Ca4Ti3O10 [Pbca] by r2SCAN+U → ρ 3.87 g cm⁻³, ΔE vs. competing phases 6 meV atom⁻¹
LiCu2 [Immm] by r²SCAN → theoretical band gap Eg 0.0 eV